DFT results

crystal; space group; system; experimental value; method; remark; result
barium iron indium oxide (BaFeInO4); No. 7; -; -; r²SCAN+U; -; net magnetic moment 0.00 μB per atom
niobium nickel phosphide (Nb2Ni3P4); No. 164; -; -; r²SCAN+rVV10; -; "density 6.31 g/cm³; energy above competing phases 60 meV/atom; cohesive energy 5.46 eV/atom; states at Fermi level 0.58 per eV per atom"
BPSi2; No. 122; -; -; DFT (r2SCAN); -; net magnetic moment 0.00 μB per atom
HfSi6; Cmcm; -; -; DFT (r2SCAN); -; volume 18.4 Å³ per atom
C16H8N4Se; No. 4; -; -; hybrid DFT (HSE06); -; calculated least direct gap 0.82 eV
silver indium sulfide (AgInS2); No. 186; -; AgInS2 (chalcopyrite, I-42d): band gap 1.9 eV (298 K, low-temperature form); hybrid DFT (HSE06); -; calculated least direct gap 1.78 eV
Sc3O4; I4/mmm; -; -; DFT (r2SCAN); -; formation energy -3.52 eV per atom
platinum gallium telluride (Pt2Ga2Te5); No. 156; -; -; r²SCAN+rVV10; -; "density 8.24 g/cm³; energy above competing phases 20 meV/atom; cohesive energy 3.86 eV/atom; states at Fermi level 0.25 per eV per atom"
Ca4HfAs4; Cm; -; -; DFT (r2SCAN); -; formation energy -1.32 eV per atom
HfMnNiSi2Ti; No. 157; (0001) face; -; r²SCAN+rVV10; -; surface energy 2.74 J/m²
Sr-Pt compound SrPt; No. 63; -; -; DFT (r2SCAN); -; "density 8.88 g/cm³; cohesive energy 4.61 eV/atom; states at Fermi level 0.143 per eV per atom"
MgSeTe4Zn4; No. 160; light: 520, lifetime: 1, gap: HSE06, bands: semilocal; -; a photovoltaic cell's simulation (drift-diffusion, with HSE06's gap and AMSET on r²SCAN's bands); -; "cell efficiency under the laser at 520 nm 58.3 %; open-circuit voltage under the laser at 520 nm 1.74 V; short-circuit current per watt under the laser at 520 nm 387 mA/W; fill factor under the laser at 520 nm 86 %"
As3SbTh3; No. 161; -; -; r²SCAN+rVV10; -; net magnetic moment 0.00 μB per atom
lanthanum fluoride (LaF2); No. 139; -; -; DFT (r2SCAN); -; volume 16.8 Å³ per atom
AgBi2O6Sb; No. 7; -; -; r²SCAN+rVV10; -; calculated least direct gap 2.69 eV
nickel palladium tin oxide (Ni2PdSnO5); No. 15; -; -; r²SCAN+U+rVV10; -; "largest atomic moment 1.63 μB; magnetisation 0.00 T; size of the spin polarisation at Fermi level 0.00 %; lead of parallel spins over the best other order -21 meV per magnetic atom"
vanadium manganese iron carbide (VMn4FeC2); No. 2; -; -; DFT (r2SCAN); -; "shear modulus 70 GPa; Young's modulus 174 GPa"
sodium vanadium oxide (NaV4O8); No. 12; -; -; r²SCAN+U; the magnetic order is undecided; net magnetic moment 0.38 μB per atom
S2Si; No. 137; -; "S2Si (Ibam): cohesive energy 4.21 eV per atom (heats of formation); S2Si (orthorhombic, Ibam): density 2.04 g/cm³"; r²SCAN+rVV10; -; "density 2.45 g/cm³; cohesive energy 4.35 eV/atom"
copper manganese fluoride (CuMnF4); No. 14; -; -; DFT (r2SCAN); -; "density 4.42 g/cm³; energy above competing phases -16 meV/atom; cohesive energy 4.15 eV/atom"
calcium iron oxide (Ca2Fe3O7); No. 4; -; -; hybrid DFT (HSE06); -; calculated least direct gap 1.88 eV
Hf-V-Mn-Al compound Hf3V6MnAl2; No. 156; -; -; DFT (r2SCAN); -; "shear modulus 45 GPa; Young's modulus 117 GPa"
N2O7Pt; No. 2; -; -; HSE06+D3; -; net magnetic moment 0.00 μB per atom
Hf-Zr-Ni compound Hf2ZrNi9; No. 194; -; -; DFT (r2SCAN); -; formation energy -0.47 eV per atom